## orthorhombic Ru₂RhCoAl₄ in Cmmm
PET-OMat-S (machine-learned potential) results
volume per atom: 13.1 Å^3/atom

## cubic ordered Cd₀.₇₅Hg₀.₂₅Te in P4̄3m
optB88-vdW results
volume per atom: 36.8 Å^3/atom